We ran PBE on F substituting for O (4-fold site) in HInO2 (space group Pmn21) (1 in 16) (remark: doubtful) and found that its average distance from the dopant atom to the nearest neighboring atom is 1.714 Å.
We ran PBEsol on a Br-on-O substitution (Br_O) (site 3 of 5) in VZn2AsO7 (space group Cm) (1 out of 21) and found that its average distance from the dopant atom to the nearest neighboring atom is 2.381 Å and its relative variation of the volume per atom is 4.417 %.
When an As-on-O substitution (As_O) in Be2KBO3F2 (space group R32) (1 out of 12) is calculated with PBEsol, the average distance from the dopant atom to the nearest neighboring atom is 1.977 Å and the relative variation of the volume per atom is 9.191 %.
When a N-on-O substitution (N_O) (1-fold site) in MoVO5 (space group P4/n) (x_N = 10%) is calculated with r²SCAN, the average distance from the dopant atom to the nearest neighboring atom is 1.583 Å.
We ran PBEsol on a Br-on-O substitution (Br_O) (2-fold site) in Cr2NaK3O8 (space group P-3m1) (x_Br = 12.5%) and found that its average distance from the dopant atom to the nearest neighboring atom is 2.333 Å and its relative variation of the volume per atom is 14.34 %.
We ran PBEsol on a Cl-on-O substitution (Cl_O) (next to 1 Si) in SnSiO4 (space group Cmmm) (biaxial ε∥ = +0.8% on (001) ≡ {001}_tet, doping level 1/16) and found that its average distance from the dopant atom to the nearest neighboring atom is 2.159 Å and its relative variation of the volume per atom is 8.096 %.
When an As-on-O substitution (As_O) (site 1 of 4) in Nb2ZrSrO8 (space group C2) (x_As = 6.25%) is calculated with PBE (remark: doubtful), the average distance from the dopant atom to the nearest neighboring atom is 1.936 Å.